Simulation summary

According to PBEsol, Dy2ScS3 in I4/mmm has a formation energy of -2.06 eV/atom.
According to PBE, PrRe4Si2 in Pnnm, orthorhombic has a formation energy of -0.40 eV/atom.
According to r2SCAN, Sr2AsI in R-3m has a formation energy of -1.70 eV/atom.
According to r2SCAN, CsBa2Ta3O10 in Amm2 has a formation energy of -3.08 eV/atom.
According to r2SCAN+U, K2Ag2Cr3O11 in P1, triclinic (spin-restricted) has a formation energy of -1.58 eV/atom.
According to r2SCAN, Mg2Ti2NbN5 in I41/a, tetragonal has a formation energy of -1.52 eV/atom.
According to r2SCAN+rVV10, LuCrSe3 in R3c, rhombohedral has a formation energy of -1.36 eV/atom.
According to r2SCAN+U, Li2V(PO4)F2 in C2, monoclinic has a formation energy of -2.82 eV/atom.